Simulation summary

At the r2SCAN+rVV10 level, cubic KVBr6 [#205] shows a density of 3.82 g/cm³, an energy above competing phases of 92 meV/atom and a cohesive energy of 2.85 eV/atom.
According to r2SCAN, tetragonal BaSr4Au2O8 [#139] has a density of 7.16 g/cm³, an energy above competing phases of -7 meV/atom and a cohesive energy of 4.78 eV/atom.
At the r2SCAN level, Ta3GaB4 [Pmmn] shows a density of 12.52 g/cm³, an energy above competing phases of 46 meV/atom, a cohesive energy of 7.11 eV/atom and a states at Fermi level of 0.19 per eV per atom.
According to r2SCAN+rVV10, monoclinic ReAlSi [#5] has a density of 9.98 g/cm³, an energy above competing phases of 39 meV/atom and a cohesive energy of 6.00 eV/atom.
According to rev-vdW-DF2, LiSi2N3 [Cmc21] has a density of 2.97 g/cm³ and an energy above competing phases of -109 meV/atom.
According to r2SCAN, tetragonal LiSc2Pb [#139] has a density of 5.74 g/cm³, a cohesive energy of 3.44 eV/atom and a states at Fermi level of 0.412 per eV per atom.
At the r2SCAN level, rhombohedral KNaB2O4 [#148] shows a density of 2.44 g/cm³, an energy above competing phases of 20 meV/atom and a cohesive energy of 5.64 eV/atom.
According to PBEsol, tetragonal V2WOs2Si [#123] has a density of 14.40 g/cm³ and a states at Fermi level of 0.53 per eV per atom.
At the r2SCAN level, tetragonal Pd4Be3 [#139] shows a density of 9.22 g/cm³, an energy above competing phases of -3 meV/atom, a cohesive energy of 4.54 eV/atom and a states at Fermi level of 0.19 per eV per atom.
At the r2SCAN level, cubic Pb2La2O7 [#227] shows a density of 8.00 g/cm³, an energy above competing phases of -112 meV/atom and a cohesive energy of 5.36 eV/atom.
At the rev-vdW-DF2 level, monoclinic rubidium triiodide [#12] shows a density of 4.25 g/cm³.
At the r2SCAN level, rhombohedral YNiAl4Ge2 [#166] shows a density of 4.51 g/cm³, an energy above competing phases of -54 meV/atom, a cohesive energy of 4.42 eV/atom and a states at Fermi level of 0.15 per eV per atom.
At the r2SCAN+rVV10 level, orthorhombic CsTlTe3 [#44] shows a density of 6.21 g/cm³ and a cohesive energy of 2.67 eV/atom.
According to r2SCAN+rVV10, tetragonal LiCuGe [#129] has a density of 5.20 g/cm³, a cohesive energy of 3.40 eV/atom and a states at Fermi level of 0.413 per eV per atom.
According to r2SCAN, hexagonal KAlGe [#187] has a density of 2.65 g/cm³, an energy above competing phases of 53 meV/atom and a cohesive energy of 3.00 eV/atom.
At the r2SCAN+rVV10 level, CaAc2Te7 [Cmcm] shows a density of 6.87 g/cm³, an energy above competing phases of 54 meV/atom, a cohesive energy of 4.09 eV/atom and a states at Fermi level of 0.37 per eV per atom.
According to PBE, trigonal CsBa2Au3 [#164] has a density of 8.04 g/cm³, an energy above competing phases of 81 meV/atom, a cohesive energy of 2.82 eV/atom and a states at Fermi level of 0.66 per eV per atom.
According to r2SCAN, cubic Ba2RhPaO6 [#225] has a density of 7.88 g/cm³, an energy above competing phases of -46 meV/atom and a cohesive energy of 6.23 eV/atom.
At the r2SCAN level, hexagonal YMgGa [#189] shows a density of 4.50 g/cm³, an energy above competing phases of -50 meV/atom, a cohesive energy of 3.47 eV/atom and a states at Fermi level of 0.11 per eV per atom.
At the PBE level, rhombohedral BaGaH5 [#155] shows a density of 3.95 g/cm³, an energy above competing phases of 37 meV/atom and a cohesive energy of 2.50 eV/atom.
According to r2SCAN, cubic Li2AgGa [#216] has a density of 5.23 g/cm³, an energy above competing phases of 7 meV/atom, a cohesive energy of 2.50 eV/atom and a states at Fermi level of 0.30 per eV per atom.
At the r2SCAN level, tetragonal Hg2GeTe4 [#82] shows a density of 6.95 g/cm³ and a cohesive energy of 2.13 eV/atom.
According to r2SCAN, hexagonal Ti4SnN3 [#194] has a density of 6.19 g/cm³, an energy above competing phases of 21 meV/atom, a cohesive energy of 6.09 eV/atom and a states at Fermi level of 0.50 per eV per atom.
At the r2SCAN+rVV10 level, rhombohedral LuZr2N [#160] shows a density of 8.24 g/cm³, a cohesive energy of 6.33 eV/atom and a states at Fermi level of 0.485 per eV per atom.